Calculated properties

[DFT-r2SCAN] W on the Co site at the CSL interface between Si-terminated CoSi₂(111) and β-Si₃N₄(0001), substitutional at the most loosely packed Co site, 0.49 nm² per solute, 4:1 supercell matching, rotation 0°, in-plane strain in Si₃N₄ of -1.2% and -1.2% (remark: not checked against measurements; an idealized interface, with no sites tried inside the Si3N4; depends on the coverage, as the cell is narrow): segregation energy from its most stable form, off the lattice sites beside an empty Co site, in bulk CoSi2 (negative if bound) = -1.18 eV